Formula; Space group; Method; Result
Ag₂MgTeS₄; Imma, No. 74; r2SCAN meta-GGA; "ωp 1.25 eV; root-mean-square Fermi velocity 4.71 ×10⁵ m/s; ρλ 158 ×10⁻¹⁶ Ω m²; smallest principal plasma frequency 0.97 eV; max. plasma freq. 1.48 eV; best-axis ρλ 114 ×10⁻¹⁶ Ω m²"
Na₂AcPaSe₄; P2/m, No. 10; r2SCAN+rVV10; "ωp 0.74 eV; root-mean-square Fermi velocity 1.58 ×10⁵ m/s; ρλ 157 ×10⁻¹⁶ Ω m²; smallest principal plasma frequency 0.41 eV; max. plasma freq. 0.88 eV; best-axis ρλ 106 ×10⁻¹⁶ Ω m²"
TaIrPd₂; Amm2, No. 38; r2SCAN meta-GGA; "ωp 2.72 eV; root-mean-square Fermi velocity 3.54 ×10⁵ m/s; ρλ 29.1 ×10⁻¹⁶ Ω m²; smallest principal plasma frequency 2.05 eV; max. plasma freq. 3.05 eV; best-axis ρλ 24.4 ×10⁻¹⁶ Ω m²"
Co₄Zn₃; I4/mmm, No. 139; r2SCAN meta-GGA; "ωp 6.58 eV; root-mean-square Fermi velocity 6.30 ×10⁵ m/s; ρλ 8.44 ×10⁻¹⁶ Ω m²; smallest principal plasma frequency 5.85 eV; max. plasma freq. 6.91 eV; best-axis ρλ 6.95 ×10⁻¹⁶ Ω m²"
Ca₂Pt₄CuAs₃; P-4m2, No. 115; r2SCAN meta-GGA; "ωp 4.21 eV; root-mean-square Fermi velocity 5.48 ×10⁵ m/s; ρλ 15.5 ×10⁻¹⁶ Ω m²; smallest principal plasma frequency 3.41 eV; max. plasma freq. 4.57 eV; best-axis ρλ 13.1 ×10⁻¹⁶ Ω m²"
MgPdIn₂; Cmcm, No. 63; r2SCAN meta-GGA; "ωp 5.93 eV; root-mean-square Fermi velocity 9.94 ×10⁵ m/s; ρλ 14.5 ×10⁻¹⁶ Ω m²; smallest principal plasma frequency 5.71 eV; max. plasma freq. 6.10 eV; best-axis ρλ 14.1 ×10⁻¹⁶ Ω m²"
silver indium disulfide; Pmn2₁, No. 31; r2SCAN+rVV10; "ωp 0.51 eV; root-mean-square Fermi velocity 2.61 ×10⁵ m/s; ρλ 579 ×10⁻¹⁶ Ω m²; smallest principal plasma frequency 0.34 eV; max. plasma freq. 0.67 eV; best-axis ρλ 297 ×10⁻¹⁶ Ω m²"
Cs2RbNiBr6; P-3m1; r2SCAN+U+rVV10; "ωp 0.99 eV; root-mean-square Fermi velocity 2.62 ×10⁵ m/s; ρλ 135 ×10⁻¹⁶ Ω m²; smallest principal plasma frequency 0.04 eV; max. plasma freq. 1.21 eV; best-axis ρλ 90.0 ×10⁻¹⁶ Ω m²"
V₄AlSn; Cmmm, No. 65; r2SCAN meta-GGA; "ωp 2.09 eV; root-mean-square Fermi velocity 1.72 ×10⁵ m/s; ρλ 20.8 ×10⁻¹⁶ Ω m²; smallest principal plasma frequency 0.69 eV; max. plasma freq. 2.60 eV; best-axis ρλ 14.1 ×10⁻¹⁶ Ω m²"
La₂ZnGa; Fm-3m, No. 225; r2SCAN meta-GGA; "ωp 3.31 eV; root-mean-square Fermi velocity 3.44 ×10⁵ m/s; ρλ 20.0 ×10⁻¹⁶ Ω m²"
V2P5; Pnma; r2SCAN meta-GGA; "ωp 1.88 eV; root-mean-square Fermi velocity 2.20 ×10⁵ m/s; ρλ 32.0 ×10⁻¹⁶ Ω m²; smallest principal plasma frequency 1.63 eV; max. plasma freq. 2.19 eV; best-axis ρλ 24.6 ×10⁻¹⁶ Ω m²"
Fe3Ni13; Amm2; r2SCAN meta-GGA; "ωp 5.70 eV; root-mean-square Fermi velocity 3.87 ×10⁵ m/s; ρλ 9.65 ×10⁻¹⁶ Ω m²; smallest principal plasma frequency 5.45 eV; max. plasma freq. 5.99 eV; best-axis ρλ 7.98 ×10⁻¹⁶ Ω m²"
TaMn₃Pt₁₂; P4/mmm, No. 123; r2SCAN meta-GGA; "ωp 3.62 eV; root-mean-square Fermi velocity 3.43 ×10⁵ m/s; ρλ 14.6 ×10⁻¹⁶ Ω m²; smallest principal plasma frequency 3.23 eV; max. plasma freq. 3.80 eV; best-axis ρλ 13.2 ×10⁻¹⁶ Ω m²"
BaSr₂Zn₉; R-3m, No. 166; r2SCAN meta-GGA; "ωp 4.33 eV; root-mean-square Fermi velocity 6.10 ×10⁵ m/s; ρλ 17.1 ×10⁻¹⁶ Ω m²; smallest principal plasma frequency 3.75 eV; max. plasma freq. 4.59 eV; best-axis ρλ 15.4 ×10⁻¹⁶ Ω m²"
ScRhAl₂; Pnma, No. 62; r2SCAN meta-GGA; "ωp 1.95 eV; root-mean-square Fermi velocity 2.74 ×10⁵ m/s; ρλ 38.2 ×10⁻¹⁶ Ω m²; smallest principal plasma frequency 1.27 eV; max. plasma freq. 2.74 eV; best-axis ρλ 20.9 ×10⁻¹⁶ Ω m²"
Mg₂Ni₂Sn; C2/c, No. 15; r2SCAN meta-GGA; "ωp 4.24 eV; root-mean-square Fermi velocity 4.83 ×10⁵ m/s; ρλ 14.7 ×10⁻¹⁶ Ω m²; smallest principal plasma frequency 3.60 eV; max. plasma freq. 5.05 eV; best-axis ρλ 11.6 ×10⁻¹⁶ Ω m²"
ScCo₂NiB; P4/mmm, No. 123; r2SCAN meta-GGA; "ωp 1.85 eV; root-mean-square Fermi velocity 3.65 ×10⁵ m/s; ρλ 61.0 ×10⁻¹⁶ Ω m²; smallest principal plasma frequency 1.77 eV; max. plasma freq. 2.00 eV; best-axis ρλ 58.8 ×10⁻¹⁶ Ω m²"
Y₂Mn₁₇C₃; R3, No. 146; r2SCAN meta-GGA; "ωp 1.12 eV; root-mean-square Fermi velocity 0.91 ×10⁵ m/s; ρλ 39.0 ×10⁻¹⁶ Ω m²; smallest principal plasma frequency 0.97 eV; max. plasma freq. 1.19 eV; best-axis ρλ 35.2 ×10⁻¹⁶ Ω m²"
AgMn3I8; C2/m; r2SCAN+U+rVV10; "ωp 0.97 eV; root-mean-square Fermi velocity 1.93 ×10⁵ m/s; ρλ 114 ×10⁻¹⁶ Ω m²; smallest principal plasma frequency 0.71 eV; max. plasma freq. 1.10 eV; best-axis ρλ 90.3 ×10⁻¹⁶ Ω m²"
LaPt2SnSi; P4/nmm; r2SCAN meta-GGA; "ωp 4.69 eV; root-mean-square Fermi velocity 5.53 ×10⁵ m/s; ρλ 13.2 ×10⁻¹⁶ Ω m²; smallest principal plasma frequency 3.47 eV; max. plasma freq. 5.19 eV; best-axis ρλ 10.8 ×10⁻¹⁶ Ω m²"
Sr₈IrPd₂; C2/m, No. 12; r2SCAN+rVV10; "ωp 2.22 eV; root-mean-square Fermi velocity 3.83 ×10⁵ m/s; ρλ 41.7 ×10⁻¹⁶ Ω m²; smallest principal plasma frequency 1.60 eV; max. plasma freq. 2.68 eV; best-axis ρλ 32.0 ×10⁻¹⁶ Ω m²"
Ba₂IrAu₃Sn₄; P-4m2, No. 115; r2SCAN meta-GGA; "ωp 4.42 eV; root-mean-square Fermi velocity 6.07 ×10⁵ m/s; ρλ 16.4 ×10⁻¹⁶ Ω m²; smallest principal plasma frequency 2.76 eV; max. plasma freq. 5.05 eV; best-axis ρλ 12.3 ×10⁻¹⁶ Ω m²"
SrZn₂Al; Cmcm, No. 63; r2SCAN meta-GGA; "ωp 4.31 eV; root-mean-square Fermi velocity 6.55 ×10⁵ m/s; ρλ 18.5 ×10⁻¹⁶ Ω m²; smallest principal plasma frequency 3.62 eV; max. plasma freq. 4.91 eV; best-axis ρλ 15.3 ×10⁻¹⁶ Ω m²"
Fe₃Ni₄Zn; Pmmm, No. 47; r2SCAN meta-GGA; "ωp 5.60 eV; root-mean-square Fermi velocity 5.04 ×10⁵ m/s; ρλ 10.3 ×10⁻¹⁶ Ω m²; smallest principal plasma frequency 5.07 eV; max. plasma freq. 6.29 eV; best-axis ρλ 7.25 ×10⁻¹⁶ Ω m²"
SrNi2GeAs; I4mm; r2SCAN meta-GGA; "ωp 4.57 eV; root-mean-square Fermi velocity 4.76 ×10⁵ m/s; ρλ 11.9 ×10⁻¹⁶ Ω m²; smallest principal plasma frequency 4.52 eV; max. plasma freq. 4.59 eV; best-axis ρλ 10.8 ×10⁻¹⁶ Ω m²"
TaFe₂Ni; P4/mmm, No. 123; r2SCAN meta-GGA; "ωp 4.15 eV; root-mean-square Fermi velocity 4.18 ×10⁵ m/s; ρλ 13.0 ×10⁻¹⁶ Ω m²; smallest principal plasma frequency 4.07 eV; max. plasma freq. 4.30 eV; best-axis ρλ 11.3 ×10⁻¹⁶ Ω m²"
MnAuZn₄; P6/mmm, No. 191; r2SCAN meta-GGA; "ωp 5.58 eV; root-mean-square Fermi velocity 8.49 ×10⁵ m/s; ρλ 13.8 ×10⁻¹⁶ Ω m²; smallest principal plasma frequency 5.03 eV; max. plasma freq. 5.84 eV; best-axis ρλ 12.8 ×10⁻¹⁶ Ω m²"
NbMnSi; P-62m, No. 189; r2SCAN meta-GGA; "ωp 1.84 eV; root-mean-square Fermi velocity 1.81 ×10⁵ m/s; ρλ 28.2 ×10⁻¹⁶ Ω m²; smallest principal plasma frequency 1.80 eV; max. plasma freq. 1.85 eV; best-axis ρλ 27.5 ×10⁻¹⁶ Ω m²"
Ba₃ZnGa₂; Cmmm, No. 65; r2SCAN meta-GGA; "ωp 3.95 eV; root-mean-square Fermi velocity 5.20 ×10⁵ m/s; ρλ 17.8 ×10⁻¹⁶ Ω m²; smallest principal plasma frequency 3.47 eV; max. plasma freq. 4.38 eV; best-axis ρλ 14.5 ×10⁻¹⁶ Ω m²"
Sr₂ZnAl; P2₁/m, No. 11; r2SCAN meta-GGA; "ωp 3.09 eV; root-mean-square Fermi velocity 4.73 ×10⁵ m/s; ρλ 25.6 ×10⁻¹⁶ Ω m²; smallest principal plasma frequency 1.98 eV; max. plasma freq. 4.18 eV; best-axis ρλ 14.3 ×10⁻¹⁶ Ω m²"
YFe₂Ge₂; I4/mmm, No. 139; r2SCAN meta-GGA; "ωp 3.91 eV; root-mean-square Fermi velocity 5.64 ×10⁵ m/s; ρλ 20.1 ×10⁻¹⁶ Ω m²; smallest principal plasma frequency 3.70 eV; max. plasma freq. 4.28 eV; best-axis ρλ 19.1 ×10⁻¹⁶ Ω m²"
SrAu4Ga4; P42/nmc; r2SCAN meta-GGA; "ωp 4.93 eV; root-mean-square Fermi velocity 7.28 ×10⁵ m/s; ρλ 15.6 ×10⁻¹⁶ Ω m²; smallest principal plasma frequency 4.08 eV; max. plasma freq. 5.30 eV; best-axis ρλ 13.5 ×10⁻¹⁶ Ω m²"